Calculated properties

According to r2SCAN+rVV10, the reaction GeCl4 → GeCl3* + Cl* on dried amorphous SiO2, with strained, exposed Si and 1.4 free OH per nm² (1.45 nm² cell) (remark: one patch of a glass that a learned potential made; the slab has a lower form) has a dTS(Cl–Si) of the bond formed in the reaction of 2.30 angstrom, a dTS(Ge–O) of the bond formed in the reaction of 2.24 angstrom, a dTS(Si–O) of the bond cleaved in the reaction of 1.83 angstrom and a lower bound on the imaginary frequency along the reaction coordinate at the transition state of 67 cm^-1.